{"formula": "MoSeTe", "sg": "P-3m1", "case": "2D sheet, 1-layer", "xc": "DFT (PBEsol)", "directionally averaged hole effective mass (harmonic mean) [m₀]": 0.773}
{"formula": "B2NAs", "sg": "P3m1", "xc": "HSE06 hybrid DFT", "calculated energy gap [eV]": 0.31}
{"formula": "Ga2Al2SbPAs2", "sg": "Fmm2", "case": "neutral P vacancy defect (VP), 32 atoms per supercell", "xc": "r2SCAN meta-GGA", "net spin magnetic moment per cell [μB]": 0.926, "maximum local spin moment [μB]": 0.054}
{"formula": "shandite-type Ni3Sn2S2", "case": "substitutional P on the S site (PS), 25% P-doped", "xc": "DFT (PBE)", "N(E) within ~0.4 eV of E_F [states/eV per atom]": 0.546}